Simulation summary

| formula | case | functional | remark | initial-state Ga 1s core-level shift (CLS) from the mean Ga binding energy in the defect-free film [eV] | ΔE_B(Ga 1s, initial state) with respect to the same site in the defect-free cell [eV] |
|---|---|---|---|---|---|
| amorphous InGaZnO4 (cooled at 270 K/ps) | Ga atom (with a share of the trapped electrons; neighbours O at 1.83, 1.86 and 1.89 Å; nearest metal In at 2.63 Å; 3.99 Å from the defect) at interstitial H (charge -1; as a hydroxyl; nearest metals Ga at 2.2 Å, Ga at 2.3 Å, Ga at 2.6 Å, Zn at 2.7 Å and Ga at 2.8 Å) | DFT (r2SCAN) | not checked against measurements; a learned potential made the glass; metals trap two of the electrons, and in HSE06 such forms are almost never as stable as charge +1; includes a lasting rearrangement of the glass; without the cell's charged background, about 0.2 eV higher per unit of positive charge; with the core hole its sign may differ | -0.01 | 0.07 |